- MoWIr6Ge8 [R3]: r²SCAN E_f -0.09 eV atom⁻¹
- Al4BN4As [R3m]: vdW-DF (remark: doubtful: it includes the strain energy of another functional's geometry) E_f -0.98 eV atom⁻¹
- MnZrO3 [R3c]: PBEsol E_f -2.62 eV atom⁻¹
- ordered Ge0.5Sn0.5Pb3C3 [R3m]: MACE-MPA-0 (machine-learned potential) E_f 1.19 eV atom⁻¹